an optimally tuned hybrid with spin-orbit coupling gives NbAgO3 (space group R-3, rhombohedral) a computed Eg of 5.17 eV. Experimentally, NbAgO3 (phase not stated) has a band gap of 2.9 eV.
r2SCAN0 gives CaHgO2 (space group Cmcm) a computed Eg of 4.84 eV.
HSE06 predicts that NiBa3C6 (space group P63/m, hexagonal) has a computed Eg of 1.30 eV.
HSE06+D3 gives SnGeTe2 (space group R3m, rhombohedral) a computed Eg of 0.49 eV.